Simulation summary

Q: What does PET-OMAD-S (machine-learned potential) give for Sr2Au3 in Cmcm?
A: The bulk modulus is 48 GPa.

Task: estimate the PET-MAD-S 1.6 (machine-learned potential) result for F substituting for N in wurtzite InN in P63mc (1 in 18).
Answer: substitution energy -2.58 eV

Q: What does r²SCAN give for a neutral Sc vacancy (next to 2 Sc, 2 Si and 10 Zn) in Sc2SiZn3 in Fmmm (36-atom cell)?
A: The mean outward shift of the defect site's first shell of neighbours is -0.056 Å and the largest shift of a host atom is 0.305 Å.

Task: estimate the WC result for the (010) surface of In3PSb2 in Cm (13.4 Å film).
Answer: ionization potential 4.53 eV